First-principles data

Measurements on O2Ti (anatase, I41/amd) find a smallest direct gap of 3.5 eV.
Task: estimate the LDA+U result for O2Ti (P3121).
Answer: calculated min. direct gap 3.918 eV

Q: What does rev-vdW-DF2 give for the (100) surface of TlBiSSe (C2/m) (22.6 Å film)?
A: The electron affinity χ is 3.72 eV.

Task: estimate the GGA-PBEsol result for Al3Cu2Ir(010) (Cmmm) (6.3 Å slab).
Answer: work function Φ 4.77 eV

Q: What does DFT-LDA give for a neutral scandium vacancy (V_Sc) in rocksalt NSc (32-atom supercell, N-rich conditions) (remark: doubtful: it includes the strain energy of another functional's geometry)?
A: The energy of formation is 5.31 eV.